At the PBE level, trigonal GaY2N3 (space group P3m1, trigonal) shows a harmonic mean of the directional hole effective masses of 2.425 mₑ.
At the PBEsol level, orthorhombic indium orthoniobate (space group Cmmm, orthorhombic) (+2% biaxial strain in the (001) plane) shows a harmonic mean of the directional hole effective masses of 1.972 mₑ, a total energy per atom referenced to zero strain of 8.740 meV per atom and a mean in-plane normal stress in the tension-positive convention of 5.869 GPa.
According to r2SCAN, orthorhombic CaZn3O4 (space group Amm2, orthorhombic) (+2% biaxial strain in the (010) plane) has a harmonic mean of the directional hole effective masses of 0.807 mₑ, a total energy per atom referenced to zero strain of 6.446 meV per atom and a mean in-plane normal stress in the tension-positive convention of 3.753 GPa.
According to PBEsol, ilmenite-type ZnSiO3 (space group R-3) (remark: doubtful) has a harmonic mean of the directional hole effective masses of 2.467 mₑ.